First-principles data

1. fragmentation of adsorbed CH$_2$NH into CH$_2$ and NH adspecies on Si-terminated Mo$_3$Si(110): harmonic transition-state theory on optB88-vdW//rev-vdW-DF2 (remark: the same calculation in rev-vdW-DF2 missed its lab check on barriers) log₁₀ of the forward rate constant k$_f$ (s⁻¹) at 200 °C 0.0, log₁₀ of the forward rate constant k$_f$ (s⁻¹) at 300 °C 2.4, log₁₀ of the forward rate constant k$_f$ (s⁻¹) at 400 °C 4.1, log10 of the reverse rate constant in s⁻¹ at 300 °C, per site at unit coverages -0.7, log10 of the reaction probability per gas-surface collision at 300 °C -1.6
2. loss of one H atom from adsorbed NH$_2$ to the Co/Si-terminated CoSi(100) surface, leaving NH* and H*: harmonic transition-state theory on rev-vdW-DF2 (remark: this method missed its lab check on barriers) log₁₀ of the forward rate constant k$_f$ (s⁻¹) at 200 °C -1.0, log₁₀ of the forward rate constant k$_f$ (s⁻¹) at 300 °C 1.5, log₁₀ of the forward rate constant k$_f$ (s⁻¹) at 400 °C 3.3, log10 of the reverse rate constant in s⁻¹ at 300 °C, per site at unit coverages 5.7
3. CH$_3$CHCH$_2$* -> CH$_2$CHCH$_2$* + H* on RhSi(011) with the MnP structure, Si-terminated, in the b < a < c setting: harmonic transition-state theory on RPBE//rev-vdW-DF2 log₁₀ of the forward rate constant k$_f$ (s⁻¹) at 200 °C 7.0, log₁₀ of the forward rate constant k$_f$ (s⁻¹) at 300 °C 8.2, log₁₀ of the forward rate constant k$_f$ (s⁻¹) at 400 °C 9.0, log10 of the reverse rate constant in s⁻¹ at 300 °C, per site at unit coverages 7.6, log10 of the reaction probability per gas-surface collision at 300 °C -7.9
4. reaction Mo(N(CH3)2)4* → Mo(CH3NCH2)(N(CH3)2)3* + H* on Mo(111): harmonic transition-state theory on RPBE//rev-vdW-DF2 log₁₀ of the forward rate constant k$_f$ (s⁻¹) at 200 °C 11.7, log₁₀ of the forward rate constant k$_f$ (s⁻¹) at 300 °C 11.8, log₁₀ of the forward rate constant k$_f$ (s⁻¹) at 400 °C 11.9, log10 of the reverse rate constant in s⁻¹ at 300 °C, per site at unit coverages 4.5, log10 of the reaction probability per gas-surface collision at 300 °C -6.5
5. conversion of the adsorbed aluminum complex Al(acac)I2 to AlI$_2$* and acac* on Al$_3$Sc(111) terminated by a plane of aluminum and scandium atoms, acac: acetylacetonate: harmonic transition-state theory on r2SCAN+rVV10//rev-vdW-DF2 (remark: the same calculation in rev-vdW-DF2 missed its lab check on barriers) log₁₀ of the forward rate constant k$_f$ (s⁻¹) at 200 °C 4.8, log₁₀ of the forward rate constant k$_f$ (s⁻¹) at 300 °C 6.4, log₁₀ of the forward rate constant k$_f$ (s⁻¹) at 400 °C 7.5, log10 of the reverse rate constant in s⁻¹ at 300 °C, per site at unit coverages 9.2, log10 of the reaction probability per gas-surface collision at 300 °C 0.0
6. Mo(NH$_2$)Cl$_2$* → Mo(NH$_2$)Cl* + Cl* on the Mo/N-terminated β-Mo$_2$N(001) surface: harmonic transition-state theory on r2SCAN+rVV10//rev-vdW-DF2 (remark: the same calculation in rev-vdW-DF2 missed its lab check on barriers) log₁₀ of the forward rate constant k$_f$ (s⁻¹) at 200 °C 12.2, log₁₀ of the forward rate constant k$_f$ (s⁻¹) at 300 °C 12.3, log₁₀ of the forward rate constant k$_f$ (s⁻¹) at 400 °C 12.4
7. SiCl(CH3)2* fragmentation step giving SiClCH3* + CH3* on an Ir(111) slab: harmonic transition-state theory on RPBE//rev-vdW-DF2 log₁₀ of the forward rate constant k$_f$ (s⁻¹) at 200 °C 5.3, log₁₀ of the forward rate constant k$_f$ (s⁻¹) at 300 °C 6.5, log₁₀ of the forward rate constant k$_f$ (s⁻¹) at 400 °C 7.3, log10 of the reverse rate constant in s⁻¹ at 300 °C, per site at unit coverages 3.7
8. Ni(CO)$_2$* dissociation into Ni(CO)* and CO* on the Al/Ni-terminated NiAl(110) surface: harmonic transition-state theory on rev-vdW-DF2 (remark: this method missed its lab check on barriers) log₁₀ of the forward rate constant k$_f$ (s⁻¹) at 200 °C 7.2, log₁₀ of the forward rate constant k$_f$ (s⁻¹) at 300 °C 8.2, log₁₀ of the forward rate constant k$_f$ (s⁻¹) at 400 °C 8.9, log10 of the reverse rate constant in s⁻¹ at 300 °C, per site at unit coverages 11.1
9. bond scission of adsorbed RhH(CO) that gives Rh(CO)* and H* on rhodium (111): harmonic transition-state theory on rev-vdW-DF2 (remark: this method missed its lab check on barriers) log₁₀ of the forward rate constant k$_f$ (s⁻¹) at 200 °C 11.4, log₁₀ of the forward rate constant k$_f$ (s⁻¹) at 300 °C 11.8, log₁₀ of the forward rate constant k$_f$ (s⁻¹) at 400 °C 12.1, log10 of the reverse rate constant in s⁻¹ at 300 °C, per site at unit coverages 11.5
10. Ti(CH$_3$)F$_3$ dissociation into TiF$_3$ and CH$_3$ on the Al-terminated (110) surface of γ-TiAl: harmonic transition-state theory on rev-vdW-DF2 (remark: this method missed its lab check on barriers) log₁₀ of the forward rate constant k$_f$ (s⁻¹) at 200 °C 3.5, log₁₀ of the forward rate constant k$_f$ (s⁻¹) at 300 °C 5.3, log₁₀ of the forward rate constant k$_f$ (s⁻¹) at 400 °C 6.5, log10 of the reverse rate constant in s⁻¹ at 300 °C, per site at unit coverages 9.7
11. bond scission of adsorbed CHOH that gives COH* and H* on platinum (111): harmonic transition-state theory on r2SCAN+rVV10//rev-vdW-DF2 (remark: the same calculation in rev-vdW-DF2 missed its lab check on barriers) log₁₀ of the forward rate constant k$_f$ (s⁻¹) at 200 °C 9.8, log₁₀ of the forward rate constant k$_f$ (s⁻¹) at 300 °C 10.4, log₁₀ of the forward rate constant k$_f$ (s⁻¹) at 400 °C 10.8, log10 of the reverse rate constant in s⁻¹ at 300 °C, per site at unit coverages 1.9
12. SiCl$_2$I* dissociation to SiCl$_2$* + I* over Si-terminated TiSi(210) (lattice constants b < c < a): harmonic transition-state theory on rev-vdW-DF2 (remark: this method missed its lab check on barriers) log₁₀ of the forward rate constant k$_f$ (s⁻¹) at 200 °C 11.9, log₁₀ of the forward rate constant k$_f$ (s⁻¹) at 300 °C 12.0, log₁₀ of the forward rate constant k$_f$ (s⁻¹) at 400 °C 12.1, log10 of the reverse rate constant in s⁻¹ at 300 °C, per site at unit coverages 11.2
13. the reaction CNH2* → NH2* + C* on Al-terminated Al3Ti(110): harmonic transition-state theory on r2SCAN+rVV10//rev-vdW-DF2 (remark: the same calculation in rev-vdW-DF2 missed its lab check on barriers) log₁₀ of the forward rate constant k$_f$ (s⁻¹) at 200 °C 3.3, log₁₀ of the forward rate constant k$_f$ (s⁻¹) at 300 °C 5.1, log₁₀ of the forward rate constant k$_f$ (s⁻¹) at 400 °C 6.4
14. SiBr$_2$I_ads → SiBr$_2$_ads + I_ads on silicon-terminated tetragonal WSi$_2$(112): harmonic transition-state theory on rev-vdW-DF2 (remark: this method missed its lab check on barriers) log₁₀ of the forward rate constant k$_f$ (s⁻¹) at 200 °C 11.7, log₁₀ of the forward rate constant k$_f$ (s⁻¹) at 300 °C 11.9, log₁₀ of the forward rate constant k$_f$ (s⁻¹) at 400 °C 11.9, log10 of the reverse rate constant in s⁻¹ at 300 °C, per site at unit coverages 7.3
15. bond scission of adsorbed CH$_3$C(C)CHC(CH$_3$)CH$_2$O that gives CH$_3$C(C)CHC(CH$_3$)CHO* and H* on ruthenium (10-11): harmonic transition-state theory on r2SCAN+rVV10//rev-vdW-DF2 (remark: the same calculation in rev-vdW-DF2 missed its lab check on barriers) log₁₀ of the forward rate constant k$_f$ (s⁻¹) at 200 °C 8.4, log₁₀ of the forward rate constant k$_f$ (s⁻¹) at 300 °C 9.3, log₁₀ of the forward rate constant k$_f$ (s⁻¹) at 400 °C 10.0, log10 of the reverse rate constant in s⁻¹ at 300 °C, per site at unit coverages 0.0
16. dissociation step *Si(CH$_3$)$_2$(CHCH$_2$) → *Si(CH$_3$)$_2$ + *CH$_2$CH on the (111) facet of Cu: harmonic transition-state theory on optB88-vdW//rev-vdW-DF2 (remark: the same calculation in rev-vdW-DF2 missed its lab check on barriers) log₁₀ of the forward rate constant k$_f$ (s⁻¹) at 200 °C 3.3, log₁₀ of the forward rate constant k$_f$ (s⁻¹) at 300 °C 5.1, log₁₀ of the forward rate constant k$_f$ (s⁻¹) at 400 °C 6.3, log10 of the reverse rate constant in s⁻¹ at 300 °C, per site at unit coverages 12.4
17. bond-breaking step that turns adsorbed TiI3 into adsorbed TiI2 plus iodine adatom on N/Ti-terminated TiN(100): harmonic transition-state theory on optB88-vdW//rev-vdW-DF2 (remark: the same calculation in rev-vdW-DF2 missed its lab check on barriers; the saddle has no imaginary mode on a rigid slab) log₁₀ of the forward rate constant k$_f$ (s⁻¹) at 200 °C 6.5, log₁₀ of the forward rate constant k$_f$ (s⁻¹) at 300 °C 7.6, log₁₀ of the forward rate constant k$_f$ (s⁻¹) at 400 °C 8.3, log10 of the reverse rate constant in s⁻¹ at 300 °C, per site at unit coverages 10.9
18. cyclo[CH$_2$CH$_2$CH$_2$CH$_2$CH]* → cyclo[CH$_2$CH$_2$CH$_2$CHCH]* + H* on Al/Co-terminated CoAl(110): harmonic transition-state theory on rev-vdW-DF2 (remark: this method missed its lab check on barriers) log₁₀ of the forward rate constant k$_f$ (s⁻¹) at 200 °C 13.0, log₁₀ of the forward rate constant k$_f$ (s⁻¹) at 300 °C 13.1, log₁₀ of the forward rate constant k$_f$ (s⁻¹) at 400 °C 13.1, log10 of the reverse rate constant in s⁻¹ at 300 °C, per site at unit coverages 4.5
19. the reaction AlH(CH3)2Cl* + Rh(CO)2* → Rh(CH3)(CO)2* + AlH(CH3)Cl* on Al/Rh-terminated RhAl(110): harmonic transition-state theory on RPBE//rev-vdW-DF2 (remark: a bond is so stretched that an adsorbate may be little more than its pieces; the barrier may be far too high, as the path may not begin at the reactant's lowest pose) log10 of the forward rate constant in site⁻¹ s⁻¹ at 200 °C and unit coverages -2.1, log10 of the forward rate constant in site⁻¹ s⁻¹ at 300 °C and unit coverages 0.4, log10 of the forward rate constant in site⁻¹ s⁻¹ at 400 °C and unit coverages 2.2
20. dissociation step *W(C$_2$H$_5$)F$_2$ → *WF$_2$ + *C$_2$H$_5$ on the (110) facet of W: harmonic transition-state theory on RPBE//rev-vdW-DF2 log₁₀ of the forward rate constant k$_f$ (s⁻¹) at 200 °C 6.5, log₁₀ of the forward rate constant k$_f$ (s⁻¹) at 300 °C 7.6, log₁₀ of the forward rate constant k$_f$ (s⁻¹) at 400 °C 8.4, log10 of the reverse rate constant in s⁻¹ at 300 °C, per site at unit coverages 6.8
21. bond scission of adsorbed CH$_3$C(N)NH that gives CH$_3$C(N)N* and H* on cobalt (0001): harmonic transition-state theory on rev-vdW-DF2 (remark: this method missed its lab check on barriers) log₁₀ of the forward rate constant k$_f$ (s⁻¹) at 200 °C 2.6, log₁₀ of the forward rate constant k$_f$ (s⁻¹) at 300 °C 4.4, log₁₀ of the forward rate constant k$_f$ (s⁻¹) at 400 °C 5.7, log10 of the reverse rate constant in s⁻¹ at 300 °C, per site at unit coverages 3.4
22. reaction Ni(tmeda)* → Ni* + tmeda* on Ni-terminated δ-Ni2Si(100) (axes b < a < c), tmeda: tetramethylethylenediamine: harmonic transition-state theory on r2SCAN+rVV10//rev-vdW-DF2 (remark: the same calculation in rev-vdW-DF2 missed its lab check on barriers) log₁₀ of the forward rate constant k$_f$ (s⁻¹) at 200 °C 3.2, log₁₀ of the forward rate constant k$_f$ (s⁻¹) at 300 °C 5.1, log₁₀ of the forward rate constant k$_f$ (s⁻¹) at 400 °C 6.3, log10 of the reverse rate constant in s⁻¹ at 300 °C, per site at unit coverages 6.2
23. CH$_3$CHC_ads → CH$_2$CHC_ads + H_ads on silicon-terminated tetragonal MoSi$_2$(112): harmonic transition-state theory on RPBE//rev-vdW-DF2 (remark: the surface itself rearranges) log₁₀ of the forward rate constant k$_f$ (s⁻¹) at 200 °C 8.0, log₁₀ of the forward rate constant k$_f$ (s⁻¹) at 300 °C 8.9, log₁₀ of the forward rate constant k$_f$ (s⁻¹) at 400 °C 9.5
24. H atom transfer from adsorbed SiH$_4$ to the Si-terminated NbSi$_2$(10-12) surface, leaving SiH$_3$*: harmonic transition-state theory on optB88-vdW//rev-vdW-DF2 (remark: the same calculation in rev-vdW-DF2 missed its lab check on barriers) log₁₀ of the forward rate constant k$_f$ (s⁻¹) at 200 °C 13.0, log₁₀ of the forward rate constant k$_f$ (s⁻¹) at 300 °C 13.0, log₁₀ of the forward rate constant k$_f$ (s⁻¹) at 400 °C 13.1, log10 of the reverse rate constant in s⁻¹ at 300 °C, per site at unit coverages 7.8, log10 of the reaction probability per gas-surface collision at 300 °C 0.0